1. bare monoclinic ZrO₂(001) substrate, ordered monolayer of the thiol C18H38S (R-SH → RS* + H*, R = octadecyl, H* on a surface anion), 3.73 molecules/nm², 1 per cell: rev-vdW-DF2 (remark: this kind of calculation missed its lab check) coating thickness t (highest atom of the surface before coating to highest atom of the monolayer, H ignored) 16.1 Å